Ti diffusion along the Σ7 (321)[-111] symmetric tilt grain boundary in fcc Rh
functional: PBEsol
remark: the same calculation in r2SCAN missed its lab check
migration energy of the Ti–vacancy pair on Rh sites along [-111]: 0.97 eV
migration energy of the Ti–vacancy pair on Rh sites along [1-45]: 1.09 eV
Ti interstitial(cy) migration barrier along [-111]: 1.39 eV
Ti interstitial(cy) migration barrier along [1-45]: 1.39 eV

CoSi2-on-CoSi2(110) thermal ALD (Co/Si-terminated starting surface, Co(CO)3(NO) pulse then SiH3Cl pulse), doses: 10 Pa for 2 s then 100 Pa for 10 s, with 5 s purges
functional: a mean-field microkinetic model on r2SCAN+rVV10//rev-vdW-DF2 (worse than guessing on published processes)
remark: this model missed its lab check; the model has no sink for the precursor's carbon, so any that stays limits growth; saturation is unsure, as dense layers rebuild the surface; no growth of CoSi2, with solid Si3N4 favoured; that may be false, as this functional puts deposition too far uphill
net Co GPC at 100 °C: 0.00 atoms/nm²
net Si GPC at 100 °C: 0.00 atoms/nm²
net Co GPC at 200 °C: 0.00 atoms/nm²
net Si GPC at 200 °C: 0.00 atoms/nm²
net Co GPC at 300 °C: 0.00 atoms/nm²
net Si GPC at 300 °C: 0.00 atoms/nm²

H3O⁺-assisted cleavage of the Ti–N bond in TiF3-NHTi(OH)3 (a model cluster for the oxidized titanium nitride surface) by HF in water, explicit solvation by 3 extra waters, 1 molar etchant in preassociated form, bond from metal to entering group formed first
functional: r2SCAN-D4/SMD//B3LYP-D4
remark: this method missed its lab check; the metal has fewer neighbors than in many solids, so may react far more easily than its film; the metal may hold too few waters; ωB97M-V's barriers on metals are below measured ones; forms with a further bridge, which can be much lower, were left out
Gibbs free energy of activation ΔG‡ at 25 °C for the greatest climb from the reactants or any previously reached minimum: 32.5 kJ mol⁻¹
log10 of the per-bond transition state theory rate in s⁻¹ at 25 °C with 1 M preformed etchant complex: 7.1

monoclinic zirconium(IV) oxide in P21/c, Y(Zr)–N(O), charge -1, spin 1/2, on the O site with 4 Zr at a mean 2.21 Å, about C1 symmetry, nucleus: Zr with 6 O at 2.07 to 2.25 Å and 1 N at 2.25 Å, 2.25 Å from the atom with the most spin
functional: DD-PBE0 on HSE06 geometries
remark: this charge is never the stable one
N↑ − N↓ in the atom's Voronoi cell: -0.008 electrons

holmium-doped HfO2, monoclinic P21/c polymorph, 12.5% cation-site substitution, 3.12% of O sites vacant as compensation, zero stress, one Hf28Ho4O62 special quasirandom structure (SQS)
functional: r2SCAN+rVV10
⟨ε^S⟩, static relative permittivity: 17.1
lowest eigenvalue of the clamped static dielectric tensor: 14.8
intermediate principal low-frequency dielectric constant at constant strain, ionic plus electronic: 17.5
ε_max^S (static, largest principal value): 19.0

reconstructed amorphous Si3N4 with NH2 and NH, plus 3.4 HCl per nm², recoil ejection of SiCl(NH2) from the surface, single trajectory, recoil energy 17.62 eV, whole SiCl(NH2) group kicked along the outward surface normal, 2 Si–N bonds to the surface, group's Si atom 1.89 Å below the topmost atom, 1.16 nm² cell, 0 K
functional: r2SCAN molecular dynamics
remark: a learned potential made the glass
maximum substrate atom displacement at the moment of SiCl(NH2) escape: 2.16 Å

Ag substituting for Ru at the Σ3 (111)[1-10] symmetric tilt grain boundary in CsCl-type RuAl, 6.49 solute atoms per nm²
functional: PBEsol + Landauer transport
remark: the same calculation in r2SCAN missed its lab check on pure metals' clean boundaries; the solute hardly binds there; the solute's site lies off the boundary plane; may not be converged
solute contribution to the specific grain boundary resistance: 0.4 fΩ m²
Sharvin-corrected specific resistance: 1.90 fΩ m²
mean probability of electron backscattering at the interface: 72.5 %
area-normalised Landauer conductance, G/A: 0.3819 ×10¹⁵ S/m²

gas-phase dissociative ionization of the WOCl4–pyridine complex to WOCl4⁺, free neutral pyridine and 2 electrons, py: pyridine
functional: PBE0-D3(BJ)//ωB97X-D3(BJ)
remark: not checked against measurements
thermochemical threshold Eth(0 K): 11.25 eV

Ti-doped GaN (P63mc, 6.25% of Ga sites substituted, 2.7×10²¹ cm⁻³), periodic array of neutral dopants, undoped r2SCAN lattice, site symmetry m, no SOC
functional: HSE06 on r2SCAN geometries
remark: not checked against measurements; another form is close in energy, and other methods may prefer it; one dopant per cell can't show mixed charge states
no. of free carriers per dopant (host conduction or valence band): 0.00

elementary step MoO2Br2* → MoO2Br* + Br* on the Si termination of tetragonal MoSi2(112) at 8.1 nm⁻² Cl precoverage, cell cross-section 1.24 nm^2
functional: harmonic transition-state theory on r2SCAN+rVV10//rev-vdW-DF2
remark: the same calculation in rev-vdW-DF2 missed its lab check on clean surfaces' barriers; the surface itself rearranges; an adsorbed state may be short-lived; the layer has a lower arrangement that the search missed; the barrier may be far too high, as the path may not begin at the reactant's lowest pose; the saddle has no imaginary mode on a rigid slab; the layer rearranges into a higher form than its reference, and a lower one may exist; may include a further rebuilding of the surface; may be too fast, as any rise to the separated fragments isn't counted
log10 of the rate constant of the forward reaction in s⁻¹ at 200 °C: -8.4
log10 of the rate constant of the forward reaction in s⁻¹ at 300 °C: -5.0
log10 of the rate constant of the forward reaction in s⁻¹ at 400 °C: -2.6

interstitial oxygen near the SiO2-on-Si0.75Ge0.25(001) interface, Si0.75Ge0.25 strained to Si, in Si0.75Ge0.25, 0.1 Å from interface 1, bonds to 2 Si in charge state 0, to 2 Si in charge state -2
functional: r²SCAN
remark: one site in one model; a metastable level in HSE06; its rebonding leaves an atom further out short of a bond; the same calculation in HSE06 missed its lab check
(-1/-2) charge transition level above the VBM of Si0.75Ge0.25: 0.53 eV

HF-mediated Zn–S bond scission in the ZnS model cluster Zn(OH)(H2O)2-SH in water, 3 additional explicit water molecules, 1 M etchant, pathway in which the metal first binds the incoming group
functional: PBE0-D3(BJ)/SMD//B3LYP-D4
remark: this method missed its lab check; the metal has fewer neighbors than in many solids, so may react far more easily than its film; the metal may hold too few waters; ωB97M-V's barriers on metals are below measured ones
Gibbs free energy of activation ΔG‡ at 25 °C for the greatest climb from the reactants or any previously reached minimum: 72.8 kJ mol⁻¹
log10 of the Eyring rate constant per bond (s⁻¹) at 25 °C and 1 M etchant: 0.0

In-Ga-Zn oxide (amorphous, 5:1:6 metal atomic ratio), Ga atom (bonded to 4 O at 1.80 to 1.88 Å), non-defective cell, melt-quench realization 5
functional: r2SCAN with semicore states
remark: such values missed their lab check; a learned potential made the glass
nuclear quadrupole coupling constant C_Q of ⁷¹Ga: 14.6 MHz

the aqueous reaction HCl + AlCl2(NH2)(H2O) → NH3 + AlCl3(H2O), undissociated molecules at 1 mol/L in pure water, no explicit solvent
functional: DLPNO-CCSD(T)/CBS//B3LYP-D4 plus ωB97M-V/SMD solvation
remark: checked against only a few measurements
reaction free energy at 25 °C: 6.0 kJ mol⁻¹

TaC in Fm-3m, interstitial He, most stable site, He next to 4 C and 4 Ta
functional: r²SCAN
partial charge on helium from Bader analysis: -0.16 e
Bader atomic volume of helium: 3.1 Å^3

bixbyite diindium trioxide in Ia-3, Sn(In)–N(O), charge +1, spin 1/2, on the In site with 6 O at a mean 2.18 Å, about C1 symmetry, nucleus: In with 5 O at 2.09 to 2.24 Å and 1 N at 2.51 Å, 2.51 Å from the atom with the most spin
functional: r2SCAN on HSE06 geometries
remark: the isotropic part lacks core polarization
A_iso(¹¹⁵In): -242 MHz
anisotropic ¹¹⁵In hyperfine interaction constant b (A∥ = a + 2b): 11.1 MHz

amorphous Ga-Zn oxide (Ga:Zn = 2:1), Ga atom (bonded to 5 O; 2.39 Å from the defect) at interstitial H (charge -1; as a hydroxyl; nearest metals Ga at 2.4 Å, Ga at 2.4 Å, Ga at 2.7 Å, Zn at 2.8 Å and Ga at 3.1 Å)
functional: LAK on r2SCAN geometries
remark: such values missed their lab check; a learned potential made the glass; metals trap two of the electrons; includes a lasting rearrangement of the glass
nuclear quadrupole coupling constant C_Q of ⁷¹Ga: -20.1 MHz

free-standing 2H-WTe2 monolayer with an adsorbed Ni atom
functional: HSE06
remark: the same atoms are lower as another defect; a hybrid suits the metal reservoir poorly; not checked against measurements
formation energy of the neutral defect relative to bulk fcc Ni: 1.80 eV

cubic SrTiO3 (Pm-3m) with Nb on 6.25% of the Ti sites (1.0×10²¹ cm⁻³), periodic array of neutral dopants, at the undoped r2SCAN lattice, no spin-orbit coupling
functional: HSE06 on r2SCAN geometries
remark: this method missed its lab check; forms that distort the whole host were lower
Fermi level relative to the valence band maximum: 3.543 eV
electron optical effective mass: 0.662 m0
plasma energy Ep without background dielectric screening: 1.48 eV

C_O-H complex near the a-Al2O3/a-In3GaZn2O8 interface, a-Al2O3 side of interface 1, d = 0.3 Å
functional: r²SCAN
remark: one site in one model; the passivant doesn't stay bonded at the defect; this method missed its lab check
O-H bond length, charge state +7: 0.992 Å
ν̃_harm(O-H), charge state +7: 3166 cm-1
anharmonic ν(O-H), q = +7: 2826 cm-1
harmonic ν(O-D) at q = +7: 2305 cm-1
anharmonic O-deuterium stretching vibrational frequency in the +7 charge state: 2127 cm-1

amorphous HfO2 with 6.7 OH per nm², surface Hf atom (bonded to 6 O, and to F of the adsorbate; 1.8 Å below the adsorbate-free surface's top heavy atom) beside intact adsorbed TiF4, coverage 0.84 per nm²
functional: r2SCAN ΔSCF on r2SCAN+rVV10 geometries
remark: its lab check passed, but had no case like this; one small patch, and a learned potential made the glass; partly dissociated, with a bond stretched by over 18%; its calibration, in a metal, may not carry over; a bond of the surface opens; less sure for a transition metal in a compound
Hf 4f7/2 binding energy (referenced to the vacuum level of the adsorbate-free surface, calibrated to one measured line): 21.22 eV

Cl diffusion into the Al-terminated Al3Ti(110) surface, 1.4 Cl atoms/nm² coverage, out of the favoured surface site into the favoured site 2.15 to 5 Å below the surface
functional: r2SCAN+rVV10 on rescaled rev-vdW-DF2 geometries
remark: not checked against measurements; the saddle leads to a state with a displaced host atom
energy barrier for the entire pathway, neglecting zero-point vibrational energy: 6.02 eV

SiMe3(NMe2) adsorbed on bare Si(111), with adatoms and rest atoms (2×2), molecularly adsorbed at 0.65 per nm²
functional: HSE06-D3//r2SCAN+rVV10
remark: the same calculation in r2SCAN+rVV10 missed its lab check
adsorption energy (negative if bound): -1.77 eV

2H-MoS2:V (P63/mmc, [V] = 5.8×10²⁰ cm⁻³, 3.12% of Mo sites), bulk layered compound, periodic impurities in the neutral charge state, lattice vectors from r2SCAN+rVV10 before doping, SOC off
functional: r2SCAN on r2SCAN+rVV10 geometries
remark: not checked against measurements
v_doped/v_undoped (band velocity at the Fermi surface, supercell folding corrected): 0.98
unfolded-band spectral weight at kF: 84 %
fraction of the band's weight on vanadium at the Fermi surface: 8.4 %
replaced-atom character of the undoped band at the Fermi surface: 2.1 %

B3 aluminium arsenide, Al(As) defect, N↑ − N↓ equivalent to 0 μB at q = +4 and 1 μB at q = +3
functional: r²SCAN
remark: one charge is never the lowest (negative U); one charge would lose its carrier to a band; such barriers missed their lab check, and real ones can be far lower
Marcus-theory energy barrier to electron capture, initial charge +4: 1.19 eV
Eb,p (classical, CC diagram, q = +3 before capture): 0.14 eV
Marcus barrier for hole capture in charge state +3: 0.13 eV

ordered Hf0.5Zr0.5O2 in Pc, H(i)–La(Hf), polar orthorhombic phase, Hf and Zr in alternate (001) planes, charge 0, atom: O with 1 H at 0.98 Å, 1 Hf at 2.11 Å, 1 Zr at 2.28 Å and 1 La at 2.46 Å, 1.0 Å from the defect
functional: HSE06 ΔSCF on r2SCAN geometries
remark: such values missed their lab check
ΔEB(O 1s) relative to the same site in the perfect lattice: 2.22 eV
O 1s core-level binding energy shift relative to the average over O sites in the perfect crystal: 1.98 eV

β-phase ZrF4(100), ligand transfer F* + GaCl3 → Cl* + GaFCl2, which hands Cl to a top Zr atom (originally bonded to 6 F), 1.54 nm^2 surface supercell
functional: HSE06-D3(BJ)//r2SCAN+rVV10
remark: not checked against measurements
energy of adsorption before the reaction step (negative if bound): -1.22 eV
overall reaction energy, separated reactants to separated products: 0.60 eV
energy change from the separated reactants to the products as adsorbed, desorption not included: -0.81 eV
desorption energy of the product molecule: 1.42 eV

Ir(CH2CHCHCH2)Cp adsorbed on Ir(211) precovered with 1.6 (Cp) per nm², 1.82 nm² cell
functional: r2SCAN+rVV10//rev-vdW-DF2
remark: the same calculation in rev-vdW-DF2 missed its lab check on clean surfaces
formation energy (against Ir(CH2CHCHCH2)Cp(g)): -4.30 eV
E_ads − E_ads(clean surface), positive if weaker: 0.80 eV

amorphous SiO2 with 4.1 OH per nm², band of the Si-O stretch of OH bonded to Si (3 modes per cell) at the reacting site before the step O-H* + SiMe3Cl → O-SiMe3* + HCl, 1.5 nm² cell
functional: PBEsol
remark: such values missed their lab check in r2SCAN+rVV10; one small patch, and a learned potential made the glass
harmonic freq. (intensity-weighted avg.): 941 cm-1

AlSb in F-43m, Cl on Sb's site, neutral, Cl relaxed off the site, like an interstitial beside a vacancy
functional: r²SCAN
Cl–Al distance for the 2 nearest Al atoms among the neighbors of Cl and of its initial site: 2.38 Å
Cl–Al bond-stretching force constant k (2 closest Al among the neighbours of Cl and of its original site): 1.5 eV/Å²
Cl–Al distance (3rd to 4th nearest Al among the neighbors of Cl and of its initial site): 3.24 Å
radial force constant for the 3rd to 4th shortest Cl–Al contacts (counting Al atoms neighbouring Cl or its unrelaxed site): 0.4 eV/Å²

solid Cr(C8H13O3)3 (C8H13O3 has SMILES CC([O-])=CC(=O)OC(C)(C)C), molecular crystal, space group P21/c, 4 formula units per primitive cell, hypothetical packing copied from the Fe analogue
functional: PBE0-D4//rev-vdW-DF2
remark: the same calculation in rev-vdW-DF2 missed its lab check on differences between like compounds
static sublimation energy without vibrational contributions: 136.4 kJ mol⁻¹
molar enthalpy of sublimation at T = 298 K, taken as the electronic sublimation energy minus 2RT: 131.4 kJ mol⁻¹
DFT-D4 dispersion term in the electronic sublimation energy: 171.1 kJ mol⁻¹

amorphous InZnO_x (In/Zn = 2/1), nearest metal to an H on metal at interstitial H (charge -1)
functional: HSE06 ΔSCF on r2SCAN geometries
remark: not checked against measurements; a learned potential made the glass; some sites aren't minima in HSE06; some sites include a lasting rearrangement of the glass; most sites probably have a lower form
In 3d binding energy shift scatter (1σ, 17 sites where the selected atom is In): 0.19 eV